At the r²SCAN+rVV10 with HSE06 band edges level, the cubic zinc sulfide (110)/monoclinic hafnium triselenide (001) heterointerface shows a valence offset (film less substrate) of -0.410 eV and a conduction offset (film less substrate) of 2.17 eV.
At the r²SCAN+rVV10 with HSE06 band edges level, the B1 magnesium oxide (100)/cubic YNiBi(110) heterointerface, lattice match 2 shows a valence offset (film less substrate) of -3.92 eV and a conduction offset (film less substrate) of 2.55 eV.
According to r²SCAN+rVV10 with HSE06 band edges, the trigonal calcium magnesium nitride (0001)/cubic strontium sulfide (100) heterointerface has a valence offset (film less substrate) of 1.73 eV and a conduction offset (film less substrate) of 1.62 eV.
At the r²SCAN+rVV10 with HSE06 band edges level, Fm-3m LiCl(100) on I-42d AgAlTe2(103) shows a valence offset (film less substrate) of -2.80 eV and a conduction offset (film less substrate) of 3.13 eV.
At the r²SCAN+rVV10 with HSE06 band edges level, the tetragonal tin dioxide (100)/cubic strontium telluride (100) heterointerface shows a valence offset (film less substrate) of -2.71 eV and a conduction offset (film less substrate) of -2.05 eV.
At the r²SCAN+rVV10 with HSE06 band edges level, the silica(001) [P4_12_12]/cubic calcium telluride (100) heterointerface shows a valence offset (film less substrate) of -4.50 eV and a conduction offset (film less substrate) of 1.03 eV.
At the r²SCAN+rVV10 with HSE06 band edges level, P42/mnm TiO2(100) on P21/c ZrO2(110) shows a valence offset (film less substrate) of -0.188 eV and a conduction offset (film less substrate) of -2.01 eV.
According to r²SCAN+rVV10 with HSE06 band edges, the cubic magnesium aluminate (110)/cubic strontium titanate (110) heterointerface has a valence offset (film less substrate) of -0.439 eV and a conduction offset (film less substrate) of 3.50 eV.
At the r²SCAN+rVV10 with HSE06 band edges level, the cubic strontium selenide (100)/orthorhombic GeAsSe(001) heterointerface shows a valence offset (film less substrate) of 0.618 eV and a conduction offset (film less substrate) of 1.28 eV.
At the r²SCAN+rVV10 with HSE06 band edges level, the cubic sodium bromide (110)/hexagonal zinc sulfide (10-10) [4H polytype] heterointerface shows a valence offset (film less substrate) of -1.13 eV and a conduction offset (film less substrate) of 0.769 eV.
At the r²SCAN+rVV10 with HSE06 band edges level, Fm-3m NaI(110) on Cmc21 HfGeTe4(010) shows a valence offset (film less substrate) of -1.58 eV and a conduction offset (film less substrate) of 2.23 eV.
According to r²SCAN+rVV10 with HSE06 band edges, the cubic xenon(111)/hexagonal cadmium selenide (0001)A heterointerface has a valence offset (film less substrate) of -2.41 eV and a conduction offset (film less substrate) of 3.10 eV.
According to r²SCAN+rVV10 with HSE06 band edges, the cubic silver chloride (100)/monoclinic InGa3N4(010) [wurtzite (11-20)] heterointerface has a valence offset (film less substrate) of -0.396 eV and a conduction offset (film less substrate) of -0.225 eV.
At the r²SCAN+rVV10 with HSE06 band edges level, the trigonal silica(10-10)/t-HfO2(100) heterointerface shows a valence offset (film less substrate) of -0.278 eV and a conduction offset (film less substrate) of 1.28 eV.
According to r²SCAN+rVV10 with HSE06 band edges, the tetragonal zinc cyanamide (110)/orthorhombic cobalt sulfarsenide (120) heterointerface has a valence offset (film less substrate) of -0.826 eV and a conduction offset (film less substrate) of 2.31 eV.
At the r²SCAN+rVV10 with HSE06 band edges level, the orthorhombic silver selenate (011)/tetragonal strontium disulfide (112) heterointerface shows a valence offset (film less substrate) of -1.56 eV and a conduction offset (film less substrate) of -1.91 eV.
According to r²SCAN+rVV10 with HSE06 band edges, the hexagonal magnesium telluride (10-10)/orthorhombic Cu3AsS4(010) heterointerface has a valence offset (film less substrate) of -0.661 eV and a conduction offset (film less substrate) of 1.48 eV.
According to r²SCAN+rVV10 with HSE06 band edges, the hexagonal molybdenum diselenide (0001)/palmierite-type barium orthovanadate (0001) heterointerface has a valence offset (film less substrate) of 0.486 eV and a conduction offset (film less substrate) of -3.45 eV.
According to r²SCAN+rVV10 with HSE06 band edges, R-3m NaHoS2(10-14) on Aem2 Bi2TeO5(100) (remark: 4f levels left out) has a valence offset (film less substrate) of 0.883 eV and a conduction offset (film less substrate) of 0.907 eV.
According to r²SCAN+rVV10 with HSE06 band edges, the cubic zinc selenide (111)A/rhombohedral bismuth selenide (0001) heterointerface has a valence offset (film less substrate) of 0.672 eV and a conduction offset (film less substrate) of 2.79 eV.
According to r²SCAN+rVV10 with HSE06 band edges, Fm-3m SrF2(111) on P4/nmm LaOBr(001) has a valence offset (film less substrate) of -1.82 eV and a conduction offset (film less substrate) of 2.23 eV.
According to r²SCAN+rVV10 with HSE06 band edges, R-3 CaSnO3(0001) on P63/mmc GaS(0001) has a valence offset (film less substrate) of 0.609 eV and a conduction offset (film less substrate) of 3.14 eV.
According to r²SCAN+rVV10 with HSE06 band edges, the tetragonal magnesium fluoride (100)/cubic MgSe2(100) heterointerface has a valence offset (film less substrate) of -5.78 eV and a conduction offset (film less substrate) of 1.19 eV.
At the r²SCAN+rVV10 with HSE06 band edges level, Pnma GeS(100) on R-3m Sb2Te3(0001) shows a valence offset (film less substrate) of -0.323 eV and a conduction offset (film less substrate) of 1.15 eV.
According to r²SCAN+rVV10 with HSE06 band edges, the cubic aluminum arsenide (100)/cubic zinc selenide (100) heterointerface, lattice match 2 has a valence offset (film less substrate) of 0.123 eV and a conduction offset (film less substrate) of -0.239 eV. Experimentally, the interface of ZnSe with AlAs has a valence band offset of 0.4 eV (AlAs's edge is the higher).
According to r²SCAN+rVV10 with HSE06 band edges, the trigonal magnesium chloride (0001)/B3 aluminum antimonide (100) heterointerface, lattice match 2 has a valence offset (film less substrate) of -4.02 eV and a conduction offset (film less substrate) of 1.42 eV.
At the r²SCAN+rVV10 with HSE06 band edges level, the cubic perovskite rubidium calcium fluoride (100)/orthorhombic perovskite barium titanate (100) heterointerface shows a valence offset (film less substrate) of -2.41 eV and a conduction offset (film less substrate) of 2.79 eV.
At the r²SCAN+rVV10 with HSE06 band edges level, F-43m BN(110) on Ia-3 Y2O3(110) shows a valence offset (film less substrate) of 1.14 eV and a conduction offset (film less substrate) of 1.25 eV.
At the r²SCAN+rVV10 with HSE06 band edges level, the cubic cesium fluoride (100)/orthorhombic Na3AgO2(110) heterointerface shows a valence offset (film less substrate) of -4.77 eV and a conduction offset (film less substrate) of 0.277 eV.
At the r²SCAN+rVV10 with HSE06 band edges level, the cubic lithium bromide (100)/cubic SiGe(110) heterointerface shows a valence offset (film less substrate) of -3.10 eV and a conduction offset (film less substrate) of 2.02 eV.
At the r²SCAN+rVV10 with HSE06 band edges level, the trigonal beryllium fluoride (10-11)/cubic strontium fluoride (110) heterointerface shows a valence offset (film less substrate) of -2.90 eV and a conduction offset (film less substrate) of -0.902 eV.
At the r²SCAN+rVV10 with HSE06 band edges level, the B1 magnesium oxide (100)/cubic indium phosphide (100) heterointerface shows a valence offset (film less substrate) of -2.34 eV and a conduction offset (film less substrate) of 2.97 eV.